DFT results

Calculations on KIrS2 (R3m) with HSE06 yield a frequency of the lowest Γ-point optical mode (negative values denote imaginary frequencies) of 102.8 cm⁻¹.